K2H2P2O6·H2O (P2_1/c) by r2SCAN shifted to the HSE06 gap => zero-frequency electronic refractive index 1.53, ε∞ 2.35, index of refraction n for 589 nm light 1.54, double refraction at long wavelengths 0.022, optical birefringence at 589 nm 0.021, Abbe number (νd) 63
CrMn3Ir12 (P4/mmm) by DFT (r2SCAN) => V/N 14 Å3/atom